First-principles data

Calculations on an F atom (in C5HF6O2; bonded to C; one of 6 alike) of reacted hexafluoroacetylacetone (enol) (split into C5HF6O2 (on Hf) and H (on O)) on hydroxylated (-111) face of monoclinic-phase HfO2 bearing 2.3 terminal and 2.3 bridging OH groups per square nanometer (adsorption density 0.76 nm⁻²) with r²SCAN+rVV10 (remark: other products may be lower) yield a d(F–C) of 1.34 Å and a z coordinate relative to the highest non-hydrogen atom of the slab without adsorbate of 3.8 Å.
With r²SCAN+rVV10, we obtain for an F atom (bonded to C; one of 2 alike) of intact adsorbed CF3 on bare RuAl(110) (coverage 1.00 per nm²) (remark: at best metastable, as a reacted form is lower) a d(F–C) of 1.35 Å and a z coordinate relative to the highest non-hydrogen atom of the slab without adsorbate of 2.8 Å.